First-principles data

formula; symmetry; system; theory; remark; highest-frequency Γ mode without LO–TO splitting [1/cm]; experiment
Zr5In3; Cmmm; -; DFT (r2SCAN); without LO-TO splitting; 197; -
FeRhAl2; P4/mmm; -; DFT (PBEsol); without LO-TO splitting; 395; -
BeO; F-43m; -; DFT (PBEsol); without LO-TO splitting; 719; BeO (bromellite, P63mc): highest zone-centre phonon = 1097 cm⁻¹ (Raman)
Ge3Si11; R3m; +2.4% strain applied along the [1-100] axis; DFT (r2SCAN); without LO-TO splitting; 500; -
infinite-layer BaCuO2; -; -; DFT (r2SCAN); without LO-TO splitting; 434; -
Au8SeF6; R-3; with the lattice vectors of Au8SF6; DFT (PBEsol); without LO-TO splitting; 355; -
SrAgTeCl; P4/nmm; -; DFT (PBEsol); without LO-TO splitting; 232; -
TiTaHfAl5; P4/mmm; -; PET-OMat-S (machine-learned potential); without LO-TO splitting; 305; -
Li3Tl; Fm-3m; pressure: 1.5 GPa; PET-OMAD-S (machine-learned potential); without LO-TO splitting; 365; -
Ti4IrAg; P4/mmm; -; DFT (PBEsol); without LO-TO splitting; 343; -
InAl2As3; I-4m2; with the lattice vectors of InAl2P3; DFT (r2SCAN); without LO-TO splitting; 417; -
CaGaAlSe2S2; P21; +1.6% biaxial strain parallel to (010), zero out-of-plane strain; DFT (PBEsol); without LO-TO splitting; 432; -
LaSb2O4Br; P4/mmm; -; DFT (PBEsol); without LO-TO splitting; 511; -
V3MoSi2Ge2; Pmm2; -; PET-OMAD-S (machine-learned potential); without LO-TO splitting; 415; -
Mo3S3Se2Te; Cm; -; HSE06+D3(BJ); without LO-TO splitting; 454; -
MoSi2-type Au2Al; I4/mmm; -; hybrid DFT (HSE06); without LO-TO splitting; 198; -
Rb2GaH5; I4mm; on the lattice of Rb2AuH5; DFT (r2SCAN); without LO-TO splitting; 1693; -
Sc3N2; P-3m1; +1.5% biaxial strain parallel to (0001); hybrid DFT (HSE06); without LO-TO splitting; 536; -
Pb5SnTe6; C2/m; +0.75% biaxial strain parallel to (100); DFT (r2SCAN); without LO-TO splitting; 106; -
WAlB4; P6/mmm; -; DFT (r2SCAN); without LO-TO splitting; 919; -
NbCoGa2; P4/mmm; with the lattice vectors of VCoGa2; PET-OMat-S (machine-learned potential); without LO-TO splitting; 285; -
MgLaAg2Zn2; P-3m1; -; hybrid DFT (HSE06); without LO-TO splitting; 199; -
MnAlH6; R-3; -; DFT (r2SCAN); "doubtful: it relaxed to a cell whose proportions differ from the given one's by over 8%; without LO-TO splitting"; 1913; -
Ba2ZnSeO6; Fm-3m; -1.2% biaxial strain parallel to (001); vdW-DF3-opt1; without LO-TO splitting; 603; -